MACE-MPA-0 (machine-learned potential) gives NbCu3 [No. 139] a ΔEf of 0.11 eV/atom.